DFT results

[r²SCAN+rVV10] thallium hafnium chloride Tl₂HfCl₆ in Fm3̄m: volume = 26.9 Å³ per atom
[r2SCAN meta-GGA] Pu₄PS₃ in I4/mmm: volume = 22.8 Å³ per atom
[r2SCAN meta-GGA] SrYIn₂ intermetallic in P4/mmm: volume = 29.7 Å³ per atom
[r2SCAN meta-GGA] potassium sodium mercury fluoride K₃Na₃HgF₈ in R3̄m: volume = 16.4 Å³ per atom
[r2SCAN meta-GGA] AgZn₈ intermetallic in I4/mmm: volume = 14.5 Å³ per atom
[r2SCAN meta-GGA] Zr2Rh3In in P-3m1: volume = 17.3 Å³ per atom
[r2SCAN meta-GGA] Mg₁₆VAl₁₂ intermetallic in R3m: volume = 19.4 Å³ per atom
[r²SCAN+rVV10] sodium barium uranium selenide Na₃Ba₂USe₆ in C2/m: volume = 29.4 Å³ per atom
[r2SCAN meta-GGA] V4CrNi in P4/mmm: volume = 12.6 Å³ per atom
[r2SCAN meta-GGA] Sc4C2SbTe in P-6m2: volume = 18.1 Å³ per atom
[r²SCAN+rVV10] C₁₅H₂₀O₄ in P2₁: volume = 8.5 Å³ per atom
[r2SCAN meta-GGA] Fr3CuF6 in P-1: volume = 21.5 Å³ per atom